Calculated properties

DFT (PBE) gives the (10-10) surface of α-MnTe in P63/mmc (3.7 Å film) (remark: not the ground state) a magnetic moment per atom of 2.08 μ_B/atom.